According to TASK, BaCdSiS₄ (space group Ama2, no. 40) has a computed min. direct gap minus E_g (TASK mGGA) of 0.03 eV.
According to TASK, Sn3W2O9 (space group P-1) has a computed min. direct gap minus E_g (TASK mGGA) of 0.11 eV.
According to TASK, CaMgAlCN (space group P3m1, no. 156) has a computed min. direct gap minus E_g (TASK mGGA) of 1.01 eV.
At the TASK level, WN₂ (space group P-6m2, no. 187) shows a computed min. direct gap minus E_g (TASK mGGA) of 0.31 eV.
At the TASK level, InS (space group Immm, no. 71) shows a computed min. direct gap minus E_g (TASK mGGA) of 0.15 eV.
According to TASK, CaSn₂(OH)₆ (space group R-3, no. 148) has a computed min. direct gap minus E_g (TASK mGGA) of 0.90 eV.
According to TASK, Be₆As₂Se₃ (space group I-4m2, no. 119) has a computed min. direct gap minus E_g (TASK mGGA) of 0.10 eV.
At the TASK level, YInO₂ (space group R3m, no. 160) shows a computed min. direct gap minus E_g (TASK mGGA) of 0.35 eV.
At the TASK level, MgIn₂S₄ (space group R-3m, no. 166) shows a computed min. direct gap minus E_g (TASK mGGA) of 0.26 eV.
At the TASK level, AgIn₂AsS₂ (space group Cmc2₁, no. 36) shows a computed min. direct gap minus E_g (TASK mGGA) of 0.00 eV.
At the TASK level, LaAgOTe (space group R-3m, no. 166) shows a computed min. direct gap minus E_g (TASK mGGA) of 0.10 eV.
According to TASK, PtSnS₄ (space group P2/c, no. 13) has a computed min. direct gap minus E_g (TASK mGGA) of 0.02 eV.
At the TASK level, La₂Te₃ (space group Pnma, no. 62) shows a computed min. direct gap minus E_g (TASK mGGA) of 0.00 eV.
According to TASK, Li₄Al₃NbO₈ (space group P6₃/mmc, no. 194) has a computed min. direct gap minus E_g (TASK mGGA) of 0.11 eV.
According to TASK, zinc-blende BP (space group F-43m, no. 216) has a computed min. direct gap minus E_g (TASK mGGA) of 2.07 eV.
At the TASK level, YHSe (space group P-6m2, no. 187) shows a computed min. direct gap minus E_g (TASK mGGA) of 0.18 eV.
At the TASK level, Se₃S (space group P3₁21, no. 152) shows a computed min. direct gap minus E_g (TASK mGGA) of 0.23 eV.
According to TASK, SnO (space group Pmn2₁, no. 31) has a computed min. direct gap minus E_g (TASK mGGA) of 0.77 eV.
According to TASK, orthorhombic GeS has a computed min. direct gap minus E_g (TASK mGGA) of 0.00 eV.
According to TASK, orthorhombic AgInS₂ has a computed min. direct gap minus E_g (TASK mGGA) of 0.00 eV.
According to TASK, NaLiGeP₂ (space group P2/m, no. 10) has a computed min. direct gap minus E_g (TASK mGGA) of 0.05 eV.
According to TASK, K₂AuAsS₄ (space group P2₁/m, no. 11) has a computed min. direct gap minus E_g (TASK mGGA) of 0.00 eV.
According to TASK, Y₃AsN₄ (space group R3m, no. 160) has a computed min. direct gap minus E_g (TASK mGGA) of 0.81 eV.
According to TASK, Mg₆P₃N (space group Ia-3, no. 206) has a computed min. direct gap minus E_g (TASK mGGA) of 0.20 eV.
At the TASK level, BaIn₂O₃ (space group P6₃22, no. 182) shows a computed min. direct gap minus E_g (TASK mGGA) of 0.00 eV.
According to TASK, In₃AsS₃ (space group Cm, no. 8) has a computed min. direct gap minus E_g (TASK mGGA) of 0.08 eV.
According to TASK, TiSnO₄ (space group I4₁md, no. 109) has a computed min. direct gap minus E_g (TASK mGGA) of 0.00 eV.
At the TASK level, GeSiSe4 (space group I-4) shows a computed min. direct gap minus E_g (TASK mGGA) of 0.40 eV.
According to TASK, BeSiN₂ (space group P-4m2, no. 115) has a computed min. direct gap minus E_g (TASK mGGA) of 0.15 eV.
At the TASK level, CaSiTeO₆ (space group P2₁/c, no. 14) shows a computed min. direct gap minus E_g (TASK mGGA) of 0.00 eV.
At the TASK level, LaYZnGaGeAsO₂ (space group R3m, no. 160) shows a computed min. direct gap minus E_g (TASK mGGA) of 0.06 eV.
At the TASK level, Li₂TiS₃ (space group C2/m, no. 12) shows a computed min. direct gap minus E_g (TASK mGGA) of 0.17 eV.